Computed values

formula; symmetry; system; theory; remark; result; observed
Cd₂SnO₄; Fd3̄m, cubic; neutral vacant Sn site (VSn), 28-atom cell; LAK; -; "net spin moment of the cell 4 μB; largest spin moment on one atom 0.731 μB"; -
WMoTe4; Pmma; sheet, 2 layers; rev-vdW-DF2; -; ionization potential 4.97 eV; -
WS₂; -; neutral S on the W site (SW) in a sheet, 36-atom cell; HSEsol; -; calculated gap between filled and empty levels 0.869 eV; -
SnSiO4; I41md; -; HSE06@PBE; -; calculated band gap 4.39 eV; -
hcp Co; -; (0001) slab, 6.0 Å film; PW91; doubtful: it includes the strain energy of another functional's geometry; surface energy 2.17 J/m2; Co (β (HCP), P63/mmc): mean surface energy = 2.1 J/m²
HfWCo₂Si₂; Pmc2₁, orthorhombic; -; PET-OMat-S (machine-learned potential); without LO-TO splitting; highest zone-center phonon 457 cm-1; -
WMoC; P2₁/c, monoclinic; -; PET-MAD-S 1.6 (machine-learned potential); without LO-TO splitting; highest zone-center phonon 685 cm-1; -
HfO₂; P4₂/nmc, tetragonal; (100) slab, 16.2 Å film; HSE06@PBE; -; ionization potential 6.86 eV; -
C15 HfZn₂; Fd3̄m, cubic; Cu incorporated on the Zn sublattice (CuZn), 25% Cu; optB88-vdW; -; density of states within about 0.4 eV of the Fermi level 0.988 states/eV per atom; -
InP; I4̄m2, tetragonal; C incorporated on the P sublattice (CP), under -1.5% of biaxial strain in the (001) plane, 1 in 16; DFT (PBE); doubtful; substitution energy 3.10 eV; -
HfMn3Fe3Si6; P2; -; DFT-LDA; not the ground state; magnetic moment 0.57 μB/atom; -
SnBiSbTe₄; R3m, rhombohedral; sheet, 1 layer; rev-vdW-DF2; -; ionization potential 5.21 eV; -
HfNbCN; P3m1, trigonal; W incorporated on the Nb sublattice (WNb), 25% W; PW91; doubtful; density of states within about 0.4 eV of the Fermi level 0.266 states/eV per atom; -
SrZn2N2; P2/m; (110) surface, 10.2 Å film; PET-OMat-S (machine-learned potential); -; surface energy 0.06 J/m2; -
MgZn₃O₄; Pm, monoclinic; -; r2SCAN meta-GGA; -; volume 11.8 Å³/atom; -
SnPt₂Se₆; C2/m, monoclinic; -; PBE+D3(BJ); doubtful; density of states within about 0.2 eV of the Fermi level 0.133 states/eV per atom; -
Ba2YTaO6; Fm-3m; (110) surface, 11.9 Å film; r2SCAN meta-GGA; -; "mean distance to the nearest neighbour 2.156 Å; distance between the film's outermost nuclei 11.34 Å; shortest distance between two atoms 1.855 Å"; -
Ga₄P₂SbAs; I4̄, tetragonal; -; SevenNet-l3i5 (machine-learned potential); -; "shear modulus (Hill average) 32.97 GPa; Young's modulus (Hill average) 84.02 GPa; highest zone-centre vibration of the computed cell 318.3 cm⁻¹; Poisson's ratio (Hill average) 0.274; Vickers hardness (empirical estimate) 4.979 GPa; longitudinal speed of sound in a polycrystal 4.723 km/s"; -
GeSi₇; R3, rhombohedral; -; DFT-LDA; -; density of states within about 0.4 eV of the Fermi level 0.126 states/eV per atom; -
GeSnO₄; Cmmm, orthorhombic; (010) slab, 9.8 Å film; DFT (PBEsol); -; electron affinity 6.26 eV; -
CSi3; P3m1; (11-20) surface, 8.4 Å film; DFT-LDA; -; ionization potential 4.84 eV; -
ScAlO3; R3c; -; HSEsol; -; "calculated widest gap near the Fermi level 6.564 eV; calculated gap between filled and empty levels 6.564 eV"; -
TaWN2; P3m1; (11-20) surface, 4.5 Å film; DFT (PBEsol); -; density of states within about 0.2 eV of the Fermi level 0.375 states/eV per atom; -
beta-Si₃N₄; -; -; HSE06@PBE; -; calculated smallest direct gap 6.116 eV; Si3N4 (c (cubic), Fd-3m): band gap = 4.8 eV